Compound; Symmetry; measured; Functional; Result
NaO4Sc2Ti2; P-3m1; -; r2SCAN; "mass per unit volume 4.25 g/cm³; cohesive energy per atom 5.93 eV per atom; electronic DOS g(E_F) 0.274 per eV per atom"
MgN2Sr; P63/mmc; -; r2SCAN; "mass per unit volume 4.25 g/cm³; cohesive energy per atom 3.72 eV per atom"
C4Cr4U; I4/m; -; r2SCAN; "mass per unit volume 8.39 g/cm³; energy relative to competing phases -40 meV atom⁻¹; cohesive energy per atom 5.68 eV per atom; electronic DOS g(E_F) 0.37 per eV per atom"
Ag3Fe3S10Zn4; Pmm2; -; r2SCAN; "mass per unit volume 4.37 g/cm³; energy relative to competing phases 71 meV atom⁻¹; cohesive energy per atom 3.49 eV per atom; electronic DOS g(E_F) 0.21 per eV per atom"
RbCaBr3; Pnma; -; r2SCAN+rVV10; "mass per unit volume 3.55 g/cm³; energy relative to competing phases 6 meV atom⁻¹; cohesive energy per atom 3.71 eV per atom"
Ga3RuY2; R-3m; -; r2SCAN; "mass per unit volume 7.29 g/cm³; energy relative to competing phases 67 meV atom⁻¹; cohesive energy per atom 4.49 eV per atom; electronic DOS g(E_F) 0.60 per eV per atom"
FeO3V; R-3; -; r2SCAN+U; "mass per unit volume 5.07 g/cm³; energy relative to competing phases -2 meV atom⁻¹"
cadmium dolomite (Mg0.5Cd0.5CO3); -; -; r2SCAN; "mass per unit volume 4.14 g/cm³; energy relative to competing phases -6 meV atom⁻¹; cohesive energy per atom 5.37 eV per atom"
Mg5Ag; R32; -; r2SCAN; "mass per unit volume 3.07 g/cm³; energy relative to competing phases 37 meV atom⁻¹; cohesive energy per atom 1.96 eV per atom; electronic DOS g(E_F) 0.26 per eV per atom"
Fe4IrAl8; I4/mmm; -; r2SCAN; "mass per unit volume 6.43 g/cm³; energy relative to competing phases 31 meV atom⁻¹; cohesive energy per atom 4.57 eV per atom; electronic DOS g(E_F) 0.15 per eV per atom"
Gd2OsH6; Fm-3m; -; r2SCAN; "mass per unit volume 8.93 g/cm³; energy relative to competing phases 66 meV atom⁻¹; cohesive energy per atom 3.89 eV per atom; electronic DOS g(E_F) 0.35 per eV per atom"
Ni5Sn3Sr; Cmcm; -; r2SCAN; "mass per unit volume 7.61 g/cm³; cohesive energy per atom 4.10 eV per atom; electronic DOS g(E_F) 0.56 per eV per atom"
Cs2BaVBr6; P21/c; -; PBE; "mass per unit volume 4.03 g/cm³; energy relative to competing phases 61 meV atom⁻¹; cohesive energy per atom 3.33 eV per atom"
LiP2Sn2; P-3m1; -; r2SCAN; "mass per unit volume 4.49 g/cm³; energy relative to competing phases 42 meV atom⁻¹; cohesive energy per atom 3.21 eV per atom; electronic DOS g(E_F) 0.23 per eV per atom"
O3-CoNaO2; R-3m; -; r2SCAN; "mass per unit volume 5.10 g/cm³; energy relative to competing phases -52 meV atom⁻¹; cohesive energy per atom 4.46 eV per atom"
BF6FeNa; P2/c; -; r2SCAN; "mass per unit volume 2.49 g/cm³; cohesive energy per atom 4.74 eV per atom"
Sc2NiAs; P21/m; -; r2SCAN; "mass per unit volume 5.24 g/cm³; energy relative to competing phases 63 meV atom⁻¹; cohesive energy per atom 4.86 eV per atom; electronic DOS g(E_F) 0.68 per eV per atom"
O10Ru3Sr2; C2/m; -; r2SCAN; "mass per unit volume 5.32 g/cm³; energy relative to competing phases 80 meV atom⁻¹; cohesive energy per atom 5.04 eV per atom"
IrMnRh; P4/mmm; -; r2SCAN; "mass per unit volume 14.18 g/cm³; energy relative to competing phases 17 meV atom⁻¹; cohesive energy per atom 5.57 eV per atom; electronic DOS g(E_F) 0.79 per eV per atom"
inverse spinel Co2NiO4; Imma; Co2NiO4 (spinel, Fd-3m): density 6.015 g/cm³ (X-ray density); PBE; "mass per unit volume 5.98 g/cm³; energy relative to competing phases 163 meV atom⁻¹; cohesive energy per atom 4.72 eV per atom; electronic DOS g(E_F) 0.34 per eV per atom"
rock-salt SnTe; Fm-3m; density 6.48 g/cm³, cohesive energy 568 kJ/mol (heats of formation); r2SCAN; "mass per unit volume 6.33 g/cm³; energy relative to competing phases -104 meV atom⁻¹; cohesive energy per atom 3.03 eV per atom"
K3O8Sb3; P-3m1; -; r2SCAN; "mass per unit volume 4.20 g/cm³; energy relative to competing phases 230 meV atom⁻¹; cohesive energy per atom 3.87 eV per atom"
B6Pb; Pm-3m; -; r2SCAN; "mass per unit volume 6.05 g/cm³; cohesive energy per atom 5.62 eV per atom"
MoO3Rb; Pm-3m; -; r2SCAN; "mass per unit volume 6.11 g/cm³; energy relative to competing phases 101 meV atom⁻¹; cohesive energy per atom 5.10 eV per atom; electronic DOS g(E_F) 0.22 per eV per atom"
AgCdAs; F-43m; -; r2SCAN; "mass per unit volume 7.42 g/cm³; cohesive energy per atom 2.31 eV per atom; electronic DOS g(E_F) 0.081 per eV per atom"
CoGa5Ho; P4/mmm; -; PBE; "mass per unit volume 7.85 g/cm³; energy relative to competing phases -8 meV atom⁻¹; electronic DOS g(E_F) 0.30 per eV per atom"
Lu2HfRe5Al; P-3m1; -; r2SCAN; "mass per unit volume 15.65 g/cm³; cohesive energy per atom 6.68 eV per atom; electronic DOS g(E_F) 0.60 per eV per atom"
Y2Pt2Sn; P4/mbm; -; r2SCAN; "mass per unit volume 10.39 g/cm³; energy relative to competing phases 36 meV atom⁻¹; cohesive energy per atom 5.78 eV per atom; electronic DOS g(E_F) 0.44 per eV per atom"
LiMnGe2O6; C2/c; -; r2SCAN+U; "mass per unit volume 4.69 g/cm³; energy relative to competing phases 22 meV atom⁻¹"
La2ScAlO6; C2/m; -; r2SCAN; "mass per unit volume 6.14 g/cm³; cohesive energy per atom 6.96 eV per atom"
LiBrO4·3H2O; P63mc; -; r2SCAN+D4; "mass per unit volume 2.45 g/cm³; energy relative to competing phases 94 meV atom⁻¹"
LiNa2O4V; Fdd2; -; r2SCAN; "mass per unit volume 2.40 g/cm³; cohesive energy per atom 4.73 eV per atom"